When La$_2$ScPt$_4$Si$_3$ (#115) is calculated with r²SCAN, the mean Bader charge (La) is 1.61 e, the mean Bader charge (Sc) is 1.53 e, the mean Bader charge (Pt) is -1.54 e and the mean Bader charge (Si) is 0.48 e.

When ordered ZnSnSb$_{1.5}$P$_{0.5}$ (#5) is calculated with GW (G0W0 from r2SCAN), the calculated least direct gap is 0.56 eV, the quasiparticle weight at valence top is 0.74, the quasiparticle weight at conduction bottom is 0.75, the calculated band gap with spin-orbit coupling is 0.44 eV and the calculated least direct gap with spin-orbit coupling is 0.44 eV.

When ordered Rb$_{1.5}$Li$_{0.5}$PuSe$_3$ (#12) is calculated with r2SCAN+rVV10, the mean Bader charge (Rb) is 0.79 e, the mean Bader charge (Li) is 0.91 e, the mean Bader charge (Pu) is 1.84 e and the mean Bader charge (Se) is -1.16 e.

We ran r²SCAN on Y$_2$V$_3$Ge$_4$ (#14) and found that its nearest neighbours (V–Ge) is 2.52 Å and its nearest neighbours (Y–Ge) is 2.84 Å.

When Li4MnSi2O7 (Cc) is calculated with r2SCAN+U, the mean Bader basin volume (Li) is 3.1 Å³, the mean Bader basin volume (Mn) is 11.9 Å³, the mean Bader basin volume (Si) is 2.8 Å³ and the mean Bader basin volume (O) is 16.3 Å³.

We ran r2SCAN+rVV10 on ScHCl2 (P63/mmc) and found that its mean Bader charge (Sc) is 1.90 e, its mean Bader charge (H) is -0.56 e and its mean Bader charge (Cl) is -0.67 e.

When MnSnF4 (P-1) is calculated with r2SCAN+U, the field gradient Vzz (Sn) is -19.1 ×10²¹ V/m² and the field gradient's asymmetry (Sn) is 0.33.

We ran r²SCAN on CaMgGa2Al2 (P-3m1) and found that its colour CIELAB (L*) is 84, its colour CIELAB (a*) is 1, its colour CIELAB (b*) is -5 and its colour CIELAB (C*) is 5.